Computed values

## Si at the Σ9 (114)[1-10] symmetric tilt grain boundary in bcc Mo, most stable site, one solute atom per 0.84 nm²
r²SCAN results
d_min(Si-Mo) at the Si solute: 2.54 Å
Si solute charge from Bader analysis: -0.72 e
Voronoi volume of the Si solute: 14.2 Å^3

## Si at the coincidence interface of Mo(110) with N-terminated wurtzite AlN(000-1), most stable site, one solute atom per 0.84 nm², matched at 6:5 surface cells, rotated by 19.5°, AlN strained by 1.4% and -0.6%
r²SCAN results
remark: an idealized interface, with no sites tried inside the AlN
d_min(Si-Mo) at the Si solute: 2.46 Å
d_min(Si-N) at the Si solute: 2.91 Å
d_min(Si-Al) at the Si solute: 2.94 Å
Si solute charge from Bader analysis: -0.44 e
Voronoi volume of the Si solute: 14.7 Å^3